Computed values

beta-CsBiS2 [P21/c, #14], neutral S vacancy (6-fold site), 32-atom cell, from the pure elements by r2SCAN => formation energy 1.8 eV
Cd4ZnS4Te [Imm2, #44], neutral S vacancy (site 3 of 4), 30-atom cell, from the pure elements by BEEF-vdW (remark: doubtful: it includes the strain energy of another functional's geometry) => formation energy 2.4 eV
intermetallic Ti2MnFe [Fm-3m, #225], neutral antisite Mn on the Ti sublattice, 32-atom cell, from the pure elements by MACE-MPA-0 (machine-learned potential) => formation energy 1.1 eV
intermetallic Pd4GaAl3 [R3, #146], neutral Pd vacancy (13-fold site), 32-atom cell, from the pure elements by MACE-MPA-0 (machine-learned potential) => formation energy 2.2 eV
intermetallic MoPt2 [Cmcm, #63], neutral Pt vacancy, 36-atom cell, Pt-rich by PBEsol => formation energy 2.5 eV
Ag3GeS4 [Pmn21], neutral Ge vacancy, 32-atom cell, from the pure elements by LDA (remark: doubtful: it includes the strain energy of another functional's geometry) => formation energy 2.0 eV
Nb2MoCN2 [P3m1, #156], neutral C vacancy, 24-atom cell, from the pure elements by optB88-vdW (remark: doubtful: it includes the strain energy of another functional's geometry) => formation energy 2.7 eV
Fe4AlSi3 (iron aluminum silicide) [P4/mmm, #123], neutral Si vacancy (site 2 of 3), 32-atom cell, from the pure elements by r2SCAN+rVV10 (remark: doubtful: it includes the strain energy of another functional's geometry) => formation energy 4.4 eV
intermetallic NbCu2 [P63/mmc, #194], neutral Cu vacancy (site 1 of 2), 36-atom cell, Cu-rich by PET-MAD-S 1.6 (machine-learned potential) => formation energy 2.1 eV
intermetallic Y3Rh2AgIn3 [P31m, #157], neutral antisite Y on the Rh sublattice, 27-atom cell, from the pure elements by HSE06 (remark: doubtful: it includes the strain energy of another functional's geometry) => formation energy 2.8 eV
TiZrCN [R3m, #160], neutral antisite Ti on the Zr sublattice, 28-atom cell, from the pure elements by PBEsol => formation energy 0.1 eV
Sr2ZnGa4Al3 [P-4m2], neutral Sr vacancy, 30-atom cell, from the pure elements by r2SCAN => formation energy 3.2 eV